formula	space group	method	near-Fermi-level density of states (DOS, window half-width ≈ 0.2 eV) [states/eV per atom]
Al3CuRu2	Cmmm	OFR2	0.319